Computed values

When the reaction C=C + HCl → C(Cl)-CH of one molecule with one C=C bond in hydrogenated amorphous carbon with 36 atomic percent hydrogen (simulated as C96H54) (at one 1.37 Å bond picked for a low product, with the attacked C bonded to 1 H and 2 C, and the double bond's other C to 3 C at angles of 108° and 127° to the bond, with the molecule beside it, before it reacts) is calculated with r2SCAN+rVV10 (remark: the glass is a bond-switching model; other bonds change too; the molecule is no longer intact at the start), the distance from the attacked C to the double bond's other C is 1.55 Å, the d(C–Cl) between the attacked atom and the Cl from the molecule is 3.39 angstrom, the Cl(molecule)–H(transferred) distance is 2.32 angstrom and the distance from the double bond's other C to the transferred H is 2.17 Å.